First-principles data

compound & symmetry & case & functional & remark & formation energy [eV] \\
\hline
Mg2CoZn3 intermetallic & R-3m, #166 & neutral vacancy on the Mg sublattice, 24-atom cell, chemical potentials of the pure elements & PET-OMat-S (machine-learned potential) & - & 1.6 \\
FeCo2Ga4 intermetallic & I4/mmm, #139 & neutral antisite Fe on the Ga sublattice, 28-atom cell, chemical potentials of the pure elements & DFT-r2SCAN & doubtful & 0.9 \\
Co3AuSb12 & R-3 & neutral Co vacancy, 32-atom cell, from the pure elements & DFT-r2SCAN & - & 1.4 \\
palladium bismuth arsenide (Pd5BiAs) & P4/mmm, #123 & neutral antisite Bi on the Pd sublattice (11-fold site), 28-atom cell, chemical potentials of the pure elements & DFT-PBEsol & - & 2.0 \\